Computed values

According to r2SCAN+rVV10, a polar o-phase (Pca21) Hf₀.₅Zr₀.₅O₂ (011) film with 8 layers of metal ions and vacuum on both sides (polar axis: c, cation order: alternating Hf/Zr planes, cell: 1×2 (75 Å²), positive face: 3 F⁻ added per cell, negative face: 3 O replaced with F per cell) (remark: not checked against measurements) has an average bond length in cation layer 7 from the positive polar surface of 2.132 Å and an average bond length in cation layer 8 from the positive polar surface of 2.055 Å. At the r2SCAN+rVV10 level, a polar o-phase (Pca21) HfO₂ (110) film with 7 layers of metal ions and vacuum on both sides (polar axis along c, clean surfaces) (remark: not checked against measurements) shows an average bond length in cation layer 7 from the surface with the higher vacuum level of 2.061 Å.